DFT results

- barium yttrium copper oxide (BaYCuO3) (space group P2/c): r2SCAN energy of formation -2.67 eV per atom
- scandium osmium oxide (ScOsO4) (space group P21/c): r2SCAN energy of formation -2.26 eV per atom
- copper aluminum arsenide (Cu3AlAs2) (space group Pmm2): r2SCAN+rVV10 energy of formation -0.16 eV per atom
- iron niobium selenide (FeNb3Se8) (space group P-3m1): r2SCAN+rVV10 energy of formation -0.78 eV per atom
- intermetallic V11Mn8Al5 (space group P4/nmm): r2SCAN energy of formation -0.29 eV per atom
- ZrNiCu2 (space group C2/m): r2SCAN energy of formation -0.21 eV per atom
- BiO4Si2 (space group C2): r2SCAN+rVV10 energy of formation -2.57 eV per atom
- rhodium tantalum molybdenum oxide (RhTaMoO7) (space group P21/c): r2SCAN+rVV10 energy of formation -2.17 eV per atom
- AuInHfF6 (space group P-1): r2SCAN energy of formation -3.07 eV per atom
- trigermanium tetranitride (space group Pbcn): r2SCAN energy of formation -0.09 eV per atom [experiment: Ge3N4 (phase not stated): formation enthalpy = -15.1 kcal/mol (298 K)]
- Li4Ca7LaNi4N8 (space group P-4): r2SCAN energy of formation -0.78 eV per atom
- CrNi8Si2 (space group Immm): r2SCAN energy of formation -0.26 eV per atom
- nickel palladium oxide (NiPd2O5) (space group Cc): r2SCAN+U energy of formation -0.68 eV per atom
- strontium calcium scandium oxide (SrCaSc2O5) (space group P21/m): r2SCAN energy of formation -3.52 eV per atom
- yttrium magnesium oxide (Y2Mg2O5) (space group Pnnm): r2SCAN energy of formation -3.37 eV per atom
- magnesium nickel rhodium boride (Mg2NiRh5B2) (space group P4/mbm): r2SCAN energy of formation -0.49 eV per atom